Calculated properties

We ran RPBE on F diffusion along the Σ5 (210)[001] symmetric tilt grain boundary in fcc Al (remark: the same calculation in r2SCAN missed its lab check) and found that its migration barrier of the pair of substitutional F and a vacancy on Al sites (along [001]) is 0.61 eV, its migration barrier of the pair of substitutional F and a vacancy on Al sites (along [1-20]) is 0.61 eV, its migration barrier of the interstitial F (along [001]) is 0.15 eV and its migration barrier of the interstitial F (along [1-20]) is 0.32 eV.